Computed values

## O diffusion along the Σ11 (332)[1-10] symmetric tilt grain boundary in bcc Mo
RPBE results
remark: the same calculation in r2SCAN missed its lab check
energy penalty for substitutional occupancy by O relative to its most stable state there: 1.37 eV
excess energy of O on an interstitial site over the most favorable O configuration there: 0.00 eV